r2SCAN gives a (01-12)-oriented surface of GaAl(BO3)2 (R-3) (top layer half a layer of B2O2, then 2 O) a position of filled surface states above the valence band edge of 0.76 eV, an unoccupied surface-state depth (E_c − E_ss) of 0.71 eV and an isotropic part of the surface stress tensor (positive for tension) of 2.0 N/m.
r2SCAN gives the (001) surface of Pr2TiO5 (Pnma) (ending in O over Pr) (remark: 4f levels left out) a position of filled surface states above the valence band edge of 0.30 eV, an unoccupied surface-state depth (E_c − E_ss) of 0.55 eV and an isotropic part of the surface stress tensor (positive for tension) of 1.9 N/m.
r2SCAN+rVV10 predicts that a (0 0 1)-oriented surface of Ba3Al2P4 (Pnma) (top layer Ba, then P) has a position of filled surface states above the valence band edge of 0.13 eV and an isotropic part of the surface stress tensor (positive for tension) of 0.6 N/m.
r2SCAN gives a (1 1 0)-oriented surface of NaCdVO4 (Cmcm) (top layer half a layer of Cd, then O) a position of filled surface states above the valence band edge of 0.23 eV and an isotropic part of the surface stress tensor (positive for tension) of -0.4 N/m.
r2SCAN predicts that a (0 1 0)-oriented surface of α-Mg2SiO4 (top layer half a layer of Mg, then O) has a position of filled surface states above the valence band edge of 0.50 eV, an unoccupied surface-state depth (E_c − E_ss) of 1.21 eV and an isotropic part of the surface stress tensor (positive for tension) of 1.0 N/m.
r2SCAN predicts that a (1 1 -2)-oriented surface of K4(H6TeO6)(P4O12)·2H2O (C2/c) (top layer H (out of H2O3), then O (out of K2HO2), O, H, K2HO (out of K2HO2), KO2P, HO3 (out of H2O3) and P) has a position of filled surface states above the valence band edge of 0.23 eV and an isotropic part of the surface stress tensor (positive for tension) of 0.3 N/m.
r2SCAN gives a (0 1 1)-oriented surface of NbVO5 (Pnma) (top layer O, then half a layer of O and V) a position of filled surface states above the valence band edge of 0.57 eV and an isotropic part of the surface stress tensor (positive for tension) of 0.8 N/m.
r2SCAN predicts that a (0 1 0)-oriented surface of Sr2Ga2S5 (Pbca) (top layer S, then S and 2 Sr) has a position of filled surface states above the valence band edge of 0.73 eV, an unoccupied surface-state depth (E_c − E_ss) of 0.17 eV and an isotropic part of the surface stress tensor (positive for tension) of -0.3 N/m.